First-principles data

| crystal | space group | measured | functional | result |
|---|---|---|---|---|
| NbW | Cmme | - | DFT (r2SCAN) | transport spin polarization (negative if minority spins dominate) 0.0 % |
| orthorhombic PtPd2Se2Br2 | #71 | - | hybrid DFT (HSE06) | theoretical energy gap 1.15 eV |
| Mn3GeS4 | Pm-3m | - | hybrid DFT (HSE06) | theoretical min. direct gap 0.35 eV |
| CsCl-type CsF | Pm-3m | CsF (Fm-3m): formation enthalpy = -2.869 eV/atom (298 K) | DFT (r2SCAN) | formation energy per atom -2.78 eV/atom |
| perovskite HfBaS3 | - | - | r2SCAN+rVV10 | electron band mass 0.38 mₑ |
| CaTaO3(OH) | Pc | - | DFT (r2SCAN) | net magnetization 0.00 Bohr magnetons per atom |
| monoclinic Sn2Ba2Se3S | #6 | - | the Wannier-Mott model (on r2SCAN's masses and permittivity) | Wannier-Mott exciton radius 22.8 Å; exciton binding energy E_b (Wannier–Mott model) 0.038 eV |
| tetragonal Al2Cu2Yb | #139 | - | DFT (r2SCAN) | formation energy per atom -0.37 eV/atom |